Simulation summary

Compound & Case & Method & Nearest nonbonded approach of adsorbate C to surface H [Å] & Largest-magnitude change in Co-C bond length on adsorption (signed) [Å] & Largest Δd(C-C) on adsorption [Å] \\
\hline
CoCp2 adsorbed on Si(100)-(2×1), with one NH2 and one H on each dimer, and every NH2 on the same side of the row & not dissociated, surface concentration 0.85E14 cm-2 & r2SCAN+rVV10 & 2.55 & -0.040 & 0.018 \\